formula & space group & case & functional & remark & result \\
\hline
Sr2BiTaO6 & Fm-3m & - & DFT-r2SCAN & - & electron effective mass 0.64 m_e \\
rhombohedral K2LiSb & R3m & - & DFT-PBEsol & doubtful & lattice constant c 17.07 Å \\
RuAl2 & P4/mmm & - & DFT-HSE06 & - & volume 16.5 Å³/atom \\
rhombohedral NbP & R3m & on the lattice of ZrP & AM05 & - & density of states within about 0.2 eV of the Fermi level 0.936 states/eV per atom; mean Fermi velocity 3.559 10⁵ m/s \\
ZrInSeS & R3m & - & DFT-r2SCAN & - & formation energy -1.22 eV/atom \\
tetragonal Cs2TiBr4Cl2 & I4/mmm & - & PET-OMat-S (machine-learned potential) & - & bulk modulus 8 GPa \\
tetragonal LaMn2Ga2 & I4/mmm & - & r²SCAN+rVV10 & not the ground state & magnetic moment 1.48 μB/atom \\
Al2ZrO5 & Cmcm & +0.5% biaxial strain in the (001) plane & DFT-PBEsol & - & static dielectric constant 27.6 \\
Cs3Rb2CuSb2 & R-3m & +4.5% shear strain between [0001] and [11-20] & DFT (LDA) & - & computed smallest direct gap 1.005 eV \\
orthorhombic Cd2Zn3S4Se & Imm2 & - & DFT-r2SCAN & - & lattice constant a 3.954 Å; lattice constant b 3.972 Å; lattice constant c 28.49 Å; density 4.664 g/cm³; mean distance to the nearest neighbour 2.400 Å \\
Al4NiZn3 & P4/mmm & - & BEEF-vdW & - & formation energy -0.12 eV/atom \\
Zr3Pb & P63/mmc & - & DFT-PBEsol & - & formation energy -0.22 eV/atom \\